DFT results

crystal & system & functional & remark & reaction energy relative to the gas-phase molecule and the pristine glass (negative = exothermic) [eV] \\
\hline
non-crystalline Hf2Si2O5N2 & reaction Si-N + NH3 → Si-NH2 + H-N of one molecule with one Si-N bond, one representative 1.7 Å bond, attacked Si coordinated by 2 O and 2 N, leaving N by 3 Si at 122° and 123° to that bond & PBE0-D3(BJ) on r2SCAN+rVV10 geometries & the same calculation in r2SCAN+rVV10 missed its lab check on reaction energies; a learned potential made the glass; other bonds change too; the search is unsure in glasses with a metal; the attacked bond doesn't fully break & 0.82 \\